First-principles data

Calculations on orthorhombic NbTiSiGe (Pmmm) with DFT-PBE yield a density of states within about 0.2 eV of the Fermi energy of 0.511 states/eV per atom.
Calculations on hexagonal Pt6Ge2Si (P-62m) (+2% uniaxial strain along [1-100]) with DFT (LDA) yield a density of states within about 0.2 eV of the Fermi energy of 0.207 states/eV per atom, an E_strain of 1.834 meV/atom and a uniaxial normal stress (compression negative) of 1.986 GPa.
In the lab, CrTe (P63/mmc) shows an ordered moment of 2.45 μB (NiAs type, for Cr). Calculations on NiAs-type chromium monotelluride (P63/mmc) with DFT-PBE (remark: not the ground state) yield a density of states within about 0.2 eV of the Fermi energy of 1.252 states/eV per atom and a maximum atom-resolved spin moment of 3.316 Bohr magnetons.
With DFT-PBE, we obtain for hexagonal niobium nitride (P63mc) a density of states within about 0.2 eV of the Fermi energy of 0.299 states/eV per atom and an average Fermi velocity of 3.167 10⁵ m/s.